When Ba2TiOS3 (space group Immm) (on the lattice of Ba2HfOS3) is calculated with PBEsol, the GH is 31.41 GPa, the isotropic Young's modulus in the Voigt–Reuss–Hill (VRH) scheme is 78.03 GPa, the Hill-averaged Poisson ratio is 0.242, the polycrystalline longitudinal elastic wave velocity vl is 4.576 km/s and the vt (polycrystal) is 2.669 km/s.
We ran MACE-MPA-0 (machine-learned potential) on monoclinic Ru7Ga3 (space group C2/m) (keeping the Fe7Ga3 lattice) and found that its GH is 96.95 GPa, its isotropic Young's modulus in the Voigt–Reuss–Hill (VRH) scheme is 273.7 GPa, its Hill-averaged Poisson ratio is 0.412, its polycrystalline longitudinal elastic wave velocity vl is 7.253 km/s, its vt (polycrystal) is 2.810 km/s and its Debye temperature from elastic constants is 409.8 K.